Computed values

We ran GGA-PBEsol on PbGeSi14 (P-4m2) and found that its formation energy is 0.09 eV/atom.
We ran PET-OMat-S+D3(BJ) (machine-learned potential) on BiSbTe3 (R3m) (at 3 GPa) and found that its volume is 30.7 Å³/atom.